First-principles data

Compound; Space group; Case; Theory; Remark; Result
Pb adatom on a free-standing 1H-WSe2 monolayer with a V_Se2 column vacancy (top and bottom Se of the same column missing); -; -; r²SCAN+rVV10; not checked against measurements; barrier to pass through the sheet from where it lands 3.57 eV
F transfer from adsorbed Al(CH3CH(CH2)CH3)3F to the Al-terminated Al3Ta(110) surface to leave adsorbed Al(CH3CH(CH2)CH3)3; -; -; rev-vdW-DF2; this method puts whole depositions too far uphill; reaction energy (each species adsorbed separately) 0.57 eV
monoclinic ZrO2; P21/c; La on Zr's site, charge 0, spin 1/2, about C1 symmetry, nucleus: La with 7 O at 2.25 to 2.44 Å, part of the defect, 2.37 Å from the atom with the most spin; DD-PBE0 on HSE06 geometries; "a lower, rearranged state exists; the isotropic part lacks core polarization"; "isotropic ¹³⁹La hyperfine coupling a 120 MHz; axial ¹³⁹La hyperfine coupling b (A∥ = a + 2b) 39.6 MHz"
a single Ru adatom at a B step (with a triangular microfacet), with Ag in every third site of its edge, of Ru(0001); -; -; transition-state theory on PBEsol; "the same calculation in r2SCAN+rVV10 missed its lab check on barriers; the adatom is metastable, as it's lower once it enters or rearranges the surface; functionals disagree on its spin; the added element's arrangement is assumed; the prefactor is assumed, and may be tenfold off"; "rate per path of descending the step by exchange (25 °C) 67 s⁻¹; rate per path of descending the step by exchange (100 °C) 9500 s⁻¹; rate per path of descending the step by exchange (250 °C) 2.7e+06 s⁻¹; rate per path of descending the step by exchange (400 °C) 6.1e+07 s⁻¹"
hcp-Ru(0001)/bcc-Mo(110) interface; -; bottom-up sequence, lattice matching 12:11 (surface cells), largest strain 2%, in-plane rotation of close-packed rows 14° per successive crystal; DFT-r2SCAN; an idealized interface; "interlayer spacing (between the lower Ru and the upper Mo) 2.27 Å; shortest Ru-Mo distance (between the lower Ru and the upper Mo) 2.44 Å"
hydrogen-terminated silicon (111) with one hydrogen atom on each outermost silicon atom; -; "Hf atom (in C9H24HfN3; bonded to 3 N, and to Si of the surface) of the adsorbed product of the step Si-H* + Hf(NEtMe)4 → Si-Hf(NEtMe)3* + HNEtMe, surface concentration Γ = 0.87 nm⁻²"; PBEsol ΔSCF on r²SCAN+rVV10 geometries; "not checked against measurements; the product may have lower forms; less sure for a transition metal in a compound"; core-level Hf 4f7/2 binding-energy shift (relative to Hf bonded to 4 N in gaseous Hf(NEtMe)4) 0.18 eV
amorphous In-Ga-Zn oxide (In:Ga:Zn = 2:1:1); -; "In atom (neighbours O at 2.12, 2.13, 2.15, 2.16 and 2.28 Å; nearest metal In at 3.08 Å; 2.23 Å from the defect) at an O vacancy (charge +1; the missing O was bonded to 2 In and 1 Ga; nearest metals In at 1.9 Å, Ga at 2.2 Å, In at 2.2 Å, Zn at 3.8 Å and In at 3.9 Å)"; DFT-r2SCAN; "not checked against measurements; a learned potential made the glass; this method's Ga and In couplings were 30 to 70% too small in two measured radicals; the isotropic part lacks core polarization; this form is never the stable one in HSE06"; "isotropic ¹¹⁵In hyperfine coupling 90.0 MHz; principal ¹¹⁵In hyperfine value (smallest in size) 73.0 MHz; principal ¹¹⁵In hyperfine value (middle in size) 75.0 MHz; principal ¹¹⁵In hyperfine value (largest in size) 121 MHz"
H3PO4-promoted Si–N bond cleavage by H2O in aqueous solution at a SiH-NH corner of the silicon nitride model cage Si4(NH)6 (H on the other corners); -; microsolvated by 3 extra waters, 1 mol/L etchant, associative route; ωB97M-V/SMD//B3LYP-D4; this method missed its lab check; "electronic energy of the reactant complex relative to the separated reactants -61.9 kJ/mol; electronic energy of the intermediate relative to the separated reactants (adduct) -79.7 kJ/mol; electronic energy of the second transition state relative to the separated reactants (Si-N breaks and H transfer) -77.8 kJ/mol; electronic energy of the product complex relative to the separated reactants -178.8 kJ/mol"
Zn(C2H5)2 adsorbed on Mo(110) precovered with 10.7 F per nm²; -; 1.12 nm² cell; rev-vdW-DF2; "this method missed its lab check on clean surfaces; the layer rearranges into a higher form than its reference, and a lower one may exist; an adsorbed state may be short-lived; the layer has a lower arrangement that the search missed"; adsorption energy (negative if bound) -1.43 eV
Co substituting for Si at the coincidence interface of B20 CoSi(001) with Ta-terminated WC-type TaN(0001); -; 8:21 surface-cell coincidence at 0° rotation, TaN strained by -0.5% and -1.5%, one antisite atom per 1.54 nm²; DFT-r2SCAN; "not checked against measurements; an idealized interface, with no sites tried inside the TaN; the host has moments that may be an artifact; the interface was relaxed in a higher electronic state; the conductor would break within itself first"; free-surface segregation energy from a substitutional site in bulk CoSi (negative if bound) (antisite atom on the TaN fracture surface) 0.46 eV
SrTiO3–LaScO3 perovskite superlattice with (110) orientation; -; repeating sequence of 1 then 1 cation planes, unstressed cell; DFT (LDA); not checked against measurements; energy relative to 0.5 perovskite SrTiO3 + 0.5 perovskite LaScO3 35.6 meV per formula unit
HCO* dissociation to CO* + H* on the TiN(100) surface exposing both N and Ti; -; -; r²SCAN+rVV10//rev-vdW-DF2; the same calculation in rev-vdW-DF2 missed its lab check; activation barrier from the adsorbed reactant 0.56 eV
monoclinic HfO2; P21/c; Cr on Hf's site, net spin 2 μB at charge 0 and 3 μB at charge -1; DD-r²SCAN; "the host also self-traps holes; such barriers missed their lab check, and real ones can be far lower"; "classical capture barrier from the configuration-coordinate curves (hole capture at charge -1) 0.12 eV; Marcus capture barrier (hole capture at charge -1) 0.04 eV"
reaction RuBr(CO)4(g) + e⁻ → RuBr(CO)3⁻(g) + CO(g); -; -; r²SCAN-D4//ωB97X-D3(BJ); not checked against measurements; thermochemical threshold energy at 0 K -1.67 eV
clean GaN(0001)-2×2 with Ga adatoms, strained by −3.0% in its plane; -; neutral Al atom on Ga's site, 0.99 nm² surface cell; rev-vdW-DF2//r²SCAN+rVV10; r2SCAN+rVV10 missed its lab check; "segregation energy from the fifth atomic layer to an adatom's place (negative if favourable) 2.38 eV; segregation energy from the fifth atomic layer to the top atomic layer (a site that bears an adatom) (negative if favourable) 0.64 eV; segregation energy from the fifth atomic layer to the top atomic layer (a threefold site) (negative if favourable) 0.38 eV; segregation energy from the fifth atomic layer to the third atomic layer (negative if favourable) -0.07 eV"
Hf0.5Zr0.5O2 (polar orthorhombic, No. 29) doped with Sc and Ta on 3.12% and 3.12% of the cation sites respectively; -; zero stress, single Hf15Zr15ScTaO64 SQS cell, homogeneous polarization switching with polar and spacer layers interchanged; r²SCAN+rVV10; "not checked against measurements; another path to the same state is lower"; switching barrier 90.9 meV per formula unit
SiBrCH3 adsorbed on Si-terminated hexagonal MoSi2(10-11); -; -; r²SCAN+rVV10//rev-vdW-DF2; "the same calculation in rev-vdW-DF2 missed its lab check; some starts fell apart, so it may be short-lived"; formation energy (against CH4(g), SiH4(g), HBr(g) and H2(g)) -1.69 eV
amorphous InGaZnO4 (cooled at 3 K/ps); -; "Zn atom (neighbours O at 1.92, 1.96, 1.99 and 2.20 Å; H at 1.68 Å; nearest metal Ga at 2.99 Å; 1.68 Å from the defect) at interstitial H (charge 0; as H on metal; nearest metals Zn at 1.7 Å, Ga at 2.1 Å, Ga at 2.6 Å, In at 2.9 Å and In at 3.3 Å)"; HSE06 on r²SCAN geometries; "a learned potential made the glass; the structure isn't a minimum in HSE06; the isotropic part lacks core polarization; this form is never the stable one in HSE06"; "isotropic ⁶⁷Zn hyperfine coupling -62.1 MHz; principal ⁶⁷Zn hyperfine value (smallest in size) -43.2 MHz; principal ⁶⁷Zn hyperfine value (middle in size) -60.1 MHz; principal ⁶⁷Zn hyperfine value (largest in size) -82.9 MHz"
amorphous In-Ga-O with In:Ga = 3:1; -; "11 non-hydroxyl O atoms (those within 4 Å of the defect) at interstitial H (charge +1; as a hydroxyl; nearest metals In at 2.4 Å, Ga at 2.7 Å, In at 2.7 Å, In at 2.8 Å and In at 2.9 Å)"; DFT-r2SCAN; "not checked against measurements; a learned potential made the glass; without the cell's charged background, about 0.2 eV higher per unit of positive charge"; mean initial-state O 1s binding-energy shift (relative to the same atoms without the defect) 0.15 eV
the reaction SiCl3CH3* → CH3* + SiCl3* on Si-terminated NiSi2(111); -; -; rev-vdW-DF2; not checked against measurements; reaction energy (each species adsorbed separately) -0.78 eV
gaseous Si(OSiH3); -; name: (siloxo)silicon; ωB97M-V//ωB97X-D3(BJ); not checked against measurements; "vertical ionization energy 6.52 eV; adiabatic ionization energy 6.05 eV; vertical electron affinity 0.45 eV; adiabatic electron affinity 0.66 eV; anion vertical detachment energy 0.89 eV"
Si-doped polar orthorhombic Hf0.5Zr0.5O2 (Pca2₁) with Si on 6.25% of cation sites; -; (001) film, -3% biaxial strain, one Hf15Zr15Si2O64 SQS; DFT (LDA); not checked against measurements; "lattice constant a 5.070 Å; lattice constant b 4.830 Å; lattice constant c 5.104 Å"
elementary step Rh(CH2CHCH2)* + * → Rh* + CH2CHCH2* on Rh(111); -; -; harmonic transition-state theory on RPBE//rev-vdW-DF2; -; "log10 of the forward rate constant in s⁻¹ (200 °C) 3.8; log10 of the forward rate constant in s⁻¹ (300 °C) 5.2; log10 of the forward rate constant in s⁻¹ (400 °C) 6.2; log10 of the backward rate constant in s⁻¹ (300 °C, per site at unit coverages) 10.3"
SiBrCl* → SiBr* + Cl* on the Si-terminated TaSi2(10-12) surface; -; -; rev-vdW-DF2; "this method missed its lab check; the saddle is mainly another motion than the bond's breaking"; activation barrier from the adsorbed reactant 0.28 eV